DFT results

With hybrid DFT (HSE06), we obtain for Ti2Ir6B in P4/mmm a density of states within about 0.4 eV of the Fermi level of 0.273 states/eV per atom.
Calculations on Nb4InSiC2 in P-6m2 with hybrid DFT (HSE06) yield a density of states within about 0.4 eV of the Fermi level of 0.342 states/eV per atom.
Calculations on neutral In_La in La2NiIn10 in I4/mmm (26-atom cell) with optPBE-vdW (remark: doubtful) yield a density of states within about 0.4 eV of the Fermi level of 0.412 states/eV per atom.
Calculations on neutral Ta_Ni in Ta3Ni2 in I4/mmm (25-atom cell) with MS1 yield a density of states within about 0.4 eV of the Fermi level of 0.837 states/eV per atom.
With r2SCAN+SOC, we obtain for Sc2BiTe in R3m a density of states within about 0.4 eV of the Fermi level of 0.597 states/eV per atom.
Calculations on Y5C in R-3m with DFT-PBEsol yield a density of states within about 0.4 eV of the Fermi level of 1.167 states/eV per atom.
With DFT (LDA), we obtain for TaSe2 in Cmcm a density of states within about 0.4 eV of the Fermi level of 0.676 states/eV per atom.
With DFT-PBEsol, we obtain for neutral Au_Pd in CrPdAu2 in P4/mmm (32-atom cell) a density of states within about 0.4 eV of the Fermi level of 0.641 states/eV per atom, a spin polarisation near the Fermi level of 78.02 %, a net spin moment of the cell of 33.58 μB and a largest spin moment on one atom of 3.619 μB.
With DFT (r2SCAN), we obtain for a neutral Au-on-Pd antisite (site 1 of 3) in Pd5AuAg2 in Pbam (32-atom cell) a density of states within about 0.4 eV of the Fermi level of 0.787 states/eV per atom.
With hybrid DFT (HSE06), we obtain for MgZr2Mo in P4/mmm a density of states within about 0.4 eV of the Fermi level of 0.728 states/eV per atom.
Calculations on Ca2Zn3 in P4/mbm with DFT-PBEsol yield a density of states within about 0.4 eV of the Fermi level of 0.722 states/eV per atom.
With DFT-PBEsol, we obtain for O_N (site 4 of 4) in Hf5TiN6 in P2/m (1 in 12) a density of states within about 0.4 eV of the Fermi level of 0.331 states/eV per atom.
Calculations on BaSrMg2Ag2 in Fmm2 with DFT (LDA) yield a density of states within about 0.4 eV of the Fermi level of 0.633 states/eV per atom.
Calculations on Zr2AgS4 in Fd-3m with DFT (r2SCAN) yield a density of states within about 0.4 eV of the Fermi level of 0.400 states/eV per atom.
With HISS, we obtain for Ba2TaO4 in I4/mmm a density of states within about 0.4 eV of the Fermi level of 0.241 states/eV per atom.
With DFT-PBEsol, we obtain for neutral W_Ti in TiNbWN3 in P-6 (36-atom cell) a density of states within about 0.4 eV of the Fermi level of 0.153 states/eV per atom.